Computed values

Task: estimate the MS-B86bl result for a $\mathrm{Rh_{Mg}}^{×}$ center in Mg$_2$RhGa (P6$_3$/mmc) (32-site supercell, all Δμ = 0 relative to the elemental phases) (remark: doubtful: it includes the strain energy of another functional's geometry).
Answer: energy of formation -0.56 eV

Task: estimate the DFT (PBEsol) result for a $\mathrm{V_{N}}^{×}$ center (next to 4 In and 2 Sc) in Sc$_2$InN$_3$ (P4/mmm) (48-site supercell, all Δμ = 0 relative to the elemental phases).
Answer: energy of formation 1.41 eV

Task: estimate the r2SCAN+D3(BJ) result for a $\mathrm{V_{N}}^{×}$ center (site 5 of 8) in ordered In$_{0.125}$Al$_{0.875}$N (Pm) (32-site supercell, all Δμ = 0 relative to the elemental phases).
Answer: energy of formation 6.32 eV

Q: What does DFT (PBEsol) give for a $\mathrm{V_{Sr}}^{×}$ center in Cs$_2$SrMgBi$_2$ (P-4m2) (24-site supercell, all Δμ = 0 relative to the elemental phases)?
A: The energy of formation is 3.31 eV.

Task: estimate the SevenNet-0 (machine-learned potential) result for a neutral Ir vacancy in Y2IrPdC (P4/mmm) (40-atom cell, from the pure elements).
Answer: energy of formation 3.06 eV

Q: What does r2SCAN+SOC give for a $\mathrm{B_{i}}^{×}$ center in Ba$_3$Cu$_4$P$_4$ (P-3m1) (33-site supercell, all Δμ = 0 relative to the elemental phases) (remark: doubtful: it includes the strain energy of another functional's geometry)?
A: The energy of formation is 0.25 eV.

Task: estimate the DFT (PBEsol) result for a $\mathrm{V_{O}}^{×}$ center (site 6 of 9) in La$_2$Y$_2$Sc$_2$O$_9$ (Cm) (30-site supercell, all Δμ = 0 relative to the elemental phases).
Answer: energy of formation 6.06 eV

Q: What does PET-OMat-S (machine-learned potential) give for a $\mathrm{Se_{Te}}^{×}$ center (site 2 of 2) in ordered SnSe$_{0.25}$Te$_{0.75}$ (Cmmm) (32-site supercell, all Δμ = 0 relative to the elemental phases)?
A: The energy of formation is -0.31 eV.

Q: What does HSE06 hybrid DFT give for a $\mathrm{Cu_{Ti}}^{×}$ center (next to 8 Al and 4 Ti) in Ti$_5$Cu$_2$Al$_3$ (P-1) (30-site supercell, all Δμ = 0 relative to the elemental phases) (remark: doubtful: it includes the strain energy of another functional's geometry)?
A: The energy of formation is 0.80 eV.

Task: estimate the optB88-vdW result for a $\mathrm{Vac_{F}}^{×}$ center (site 1 of 2) in KBaVF$_6$ (P3m1) (27-site supercell, all Δμ = 0 relative to the elemental phases) (remark: doubtful: it includes the strain energy of another functional's geometry).
Answer: energy of formation 5.65 eV

Task: estimate the r2SCAN meta-GGA result for a $\mathrm{V_{Ta}}^{×}$ center in TaIr$_3$Al$_2$ (P4/mmm) (24-site supercell, all Δμ = 0 relative to the elemental phases).
Answer: energy of formation 3.69 eV

Q: What does DFT (PBEsol) give for a $\mathrm{Vac_{N}}^{×}$ center (site 2 of 4) in Nb$_3$V$_2$CN$_4$ (P3m1) (40-site supercell, all Δμ = 0 relative to the elemental phases)?
A: The energy of formation is 4.04 eV.

Task: estimate the SevenNet-0 (machine-learned potential) result for a $\mathrm{Ta_{Mg}}^{×}$ center in Mg$_2$Ta$_2$Ir$_3$ (R-3m) (28-site supercell, all Δμ = 0 relative to the elemental phases).
Answer: energy of formation 1.38 eV

Q: What does r2SCAN+rVV10 give for a $\mathrm{V_{Hf}}^{×}$ center (11-fold site) in Hf$_6$NiTe$_2$ (P31m) (27-site supercell, all Δμ = 0 relative to the elemental phases) (remark: doubtful: it includes the strain energy of another functional's geometry)?
A: The energy of formation is 1.57 eV.

Task: estimate the HSE06 hybrid DFT result for a $\mathrm{H_{i}}^{×}$ center in β-quicksilver (32-site supercell, all Δμ = 0 relative to the elemental phases) (remark: doubtful: it includes the strain energy of another functional's geometry).
Answer: energy of formation 1.05 eV

Task: estimate the HSE06 hybrid DFT result for a $\mathrm{V_{Ga}}^{×}$ center (site 2 of 5) in Y$_3$TiGa$_{12}$ (P4/mmm) (32-site supercell, all Δμ = 0 relative to the elemental phases) (remark: doubtful: it includes the strain energy of another functional's geometry).
Answer: energy of formation 0.39 eV